Simulation summary

Within revTPSS, rhombohedral LiNbF6 (lithium niobium fluoride) [R-3, rhombohedral] (remark: doubtful: it includes the strain energy of another functional's geometry) is found to have a formation energy of -3.09 eV/atom.

Within PET-OMAD-S (machine-learned potential), Hf4Mo2CN5 [P-3m1] is found to have a formation energy of -1.19 eV/atom.

Within LDA, Li2IrMoO6 [R-3] (remark: doubtful: it includes the strain energy of another functional's geometry) is found to have a formation energy of -2.08 eV/atom.

BaSnP2O8 [C2/m] was studied in LAK (remark: doubtful: it includes the strain energy of another functional's geometry), where its formation energy equals -2.68 eV/atom.

orthorhombic Mg2ZrTiO6 (magnesium zirconium titanium oxide) [Amm2, orthorhombic] was studied in PBEsol (remark: doubtful: it includes the strain energy of another functional's geometry), where its formation energy equals -2.80 eV/atom.

orthorhombic CaMg intermetallic [Imma, orthorhombic] was studied in PBE, where its formation energy equals 0.02 eV/atom.

trigonal ReMoWSe9 (rhenium molybdenum tungsten selenide) [P3m1, trigonal] was studied in PBE, where its formation energy equals 0.20 eV/atom.

Within MACE-MPA-0+D3(BJ) (machine-learned potential), anti-Ruddlesden-Popper Sr4Sb2O is found to have a formation energy of -1.68 eV/atom.

Within PBEsol, tetragonal MgHg4Te5 (magnesium mercury telluride) [I-4m2, tetragonal] is found to have a formation energy of -0.27 eV/atom.

Within PBE+D3(BJ), trigonal PbGe3 (lead germanide) [P3m1, trigonal] is found to have a formation energy of 0.22 eV/atom.

Within SevenNet-l3i5 (machine-learned potential), tetragonal PbSnZr2O6 (lead tin zirconium oxide) [P4/mmm, tetragonal] is found to have a formation energy of -2.32 eV/atom.

SnSi4C3Ge2 [P3m1] was studied in PBEsol, where its formation energy equals 0.38 eV/atom.

Within MACE-MPA-0 (machine-learned potential), trigonal Hg3S2Se [P-3m1, trigonal] is found to have a formation energy of 0.00 eV/atom.

Within PBEsol, Na2PF [P3] is found to have a formation energy of -1.21 eV/atom.

Within LDA, tetragonal Mn6RuPtN2 (manganese ruthenium platinum nitride) [P4/mmm, tetragonal] (remark: doubtful: it includes the strain energy of another functional's geometry) is found to have a formation energy of -0.25 eV/atom.

Within PET-OMat-S (machine-learned potential), TiTaNb2N4 [P4/mmm] is found to have a formation energy of -1.12 eV/atom.

Within PBE+U, orthorhombic Eu2Zn5Pb intermetallic [Cmcm, orthorhombic] is found to have a formation energy of -0.28 eV/atom.

Within PET-OMAD-S (machine-learned potential), ScTi3N4 [Pm-3m] is found to have a formation energy of -1.99 eV/atom.

tetragonal Ag3Au intermetallic [P4/mmm, tetragonal] was studied in PBEsol, where its formation energy equals -0.03 eV/atom.

rhombohedral LaAl2GaO6 (lanthanum aluminum gallium oxide) [R3, rhombohedral] was studied in MACE-MPA-0 (machine-learned potential), where its formation energy equals -2.87 eV/atom.

tetragonal Ba2PTaO6 [P4/mmm, tetragonal] was studied in PBE, where its formation energy equals -2.39 eV/atom.

MgZn3O4 [Pm-3m] was studied in PBEsol, where its formation energy equals -1.72 eV/atom.

Within PBEsol, Pt3NiV2Si2 [Pm] (remark: doubtful: it includes the strain energy of another functional's geometry) is found to have a formation energy of -0.51 eV/atom.

Within LDA, TaReSe3Te [P3m1] (remark: doubtful: it includes the strain energy of another functional's geometry) is found to have a formation energy of -0.37 eV/atom.

Within PBEsol, trigonal Hg3Cd3SeTe5 [P3m1, trigonal] is found to have a formation energy of -0.27 eV/atom.

rhombohedral Li2Zn2NP [R3m, rhombohedral] was studied in PBE+D3(BJ) (remark: doubtful: it includes the strain energy of another functional's geometry), where its formation energy equals -0.39 eV/atom.

trigonal InGa2NAs2 [P3m1, trigonal] was studied in PET-OMAD-S (machine-learned potential), where its formation energy equals 0.04 eV/atom.

orthorhombic CoPtCu2Al8 intermetallic [C222, orthorhombic] was studied in PBEsol (remark: doubtful: it includes the strain energy of another functional's geometry), where its formation energy equals -0.37 eV/atom.

tetragonal FeHg2Ga intermetallic [P42/mnm, tetragonal] was studied in PBE, where its formation energy equals 0.13 eV/atom.

Within PBEsol, monoclinic HfZrCoP (hafnium zirconium cobalt phosphide) [Pm, monoclinic] (remark: doubtful: it includes the strain energy of another functional's geometry) is found to have a formation energy of -1.01 eV/atom.

hexagonal MoReSe4 (molybdenum rhenium selenide) [P-6m2, hexagonal] was studied in LDA (remark: doubtful: it includes the strain energy of another functional's geometry), where its formation energy equals -0.42 eV/atom.

trigonal Ti5ZrN6 (titanium zirconium nitride) [P-3m1, trigonal] was studied in PBEsol (remark: doubtful: it includes the strain energy of another functional's geometry), where its formation energy equals -1.98 eV/atom.